{"compound": "W5Ta6Ti(001) surface", "space_group": "Immm, no. 71", "system": "20.5 Å film", "method": "DFT-HSE06", "N(E) within ~0.2 eV of EF [states/eV per atom]": 0.704}